Simulation summary

At the HSE06 level, neutral antisite tantalum on the niobium sublattice (site 1 of 2) in titanium tantalum niobium carbide (TiTa3Nb2C3) (P3m1, no. 156) (relative to the pure elements, supercell of 36 atoms) (remark: doubtful: it includes the strain energy of another functional's geometry) shows an E_form of -0.18 eV.

According to SevenNet-l3i5 (machine-learned potential), a neutral interstitial hydrogen atom in ordered Ba0.5Sr0.5SeO3 (R-3, no. 148) (relative to the pure elements, supercell of 30 atoms) has an E_form of 0.37 eV.